{"formula": "clean W(110) surface", "case": "band of the rock of CH3 bonded to N (the 3rd highest in wavenumber of 3 such; one mode per cell) at the reacting site after the step SiMe3(NMe2) → SiMe3* + NMe2*, slab model with a cell area of 1.1 nm²", "xc": "PBEsol", "remark": "not checked against measurements; the product may have lower forms", "integrated IR absorption intensity per cell, polarised along the surface normal [km/mol]": 0.0}
{"formula": "alpha-aluminium oxide", "sg": "R-3c, #167", "case": "Os_Al, charge +1, spin 1, about C1 symmetry, nucleus: O with 3 Al at 1.90 to 2.07 Å and 1 Os at 1.98 Å, 1.98 Å from the atom with the most spin", "xc": "r2SCAN on HSE06 geometries", "remark": "not fully relaxed", "Voronoi atomic spin population ρ [electrons]": 0.094}
{"formula": "gaseous C5Me5", "case": "name: pentamethylcyclopentadienyl radical", "xc": "G0W0@ωB97X-D3(BJ)//ωB97X-D3(BJ)", "remark": "not checked against measurements", "binding energy of occupied level 1, counted from the highest, with levels of like energy grouped [eV]": 7.3, "binding energy of occupied level 2, counted from the highest, with levels of like energy grouped [eV]": 10.6, "binding energy of occupied level 3, counted from the highest, with levels of like energy grouped [eV]": 11.4, "binding energy of occupied level 4, counted from the highest, with levels of like energy grouped [eV]": 11.5, "binding energy of occupied level 5, counted from the highest, with levels of like energy grouped [eV]": 12.1, "binding energy of occupied level 6, counted from the highest, with levels of like energy grouped [eV]": 12.6}
{"formula": "alpha-stannous oxide", "case": "v_O–In_Sn pair, q = -1", "xc": "r2SCAN", "remark": "such values missed their lab check, which had only other elements", "initial-state Sn 3d core-level binding-energy shift relative to the perfect crystal, averaged over 2 atoms 2.7 Å from the defect center [eV]": -0.21, "defect-induced change in the 3d binding energy of one tin atom 2.8 Å from the center of the defect (initial-state model, relative to the perfect crystal) [eV]": -0.24, "initial-state ΔE_B(Sn 3d) w.r.t. perfect crystal (avg. of 2 atoms at r = 3.8 Å from defect center, lower-valued of 2 site types at this r) [eV]": -0.22, "initial-state Sn 3d core-level binding energy shift relative to the pristine crystal, averaged over 2 atoms at 3.8 Å from the defect center (higher value of 2 inequivalent site types at that distance) [eV]": -0.15, "initial-state Sn 3d core-level binding-energy shift relative to the perfect crystal, averaged over 2 atoms 3.9 Å from the defect center [eV]": -0.22, "initial-state Sn 3d core-level binding-energy shift relative to the perfect crystal, averaged over 2 atoms 4.6 Å from the defect center [eV]": -0.11}